Computed values

RPBE//rev-vdW-DF2 gives the reaction Ru(EtCp)2* + O* → Ru(cyclo[C(CH2CH3)CCHCHCH])(EtCp)* + OH* on Ru(10-15) precovered with 5.9 O per nm² (surface cell area 1.69 nm²) (remark: the search may have missed a lower arrangement of the layer; the clean surface's cell may differ in width) a ΔΔE_TS (covered − clean, each vs. gas phase) of 2.37 eV.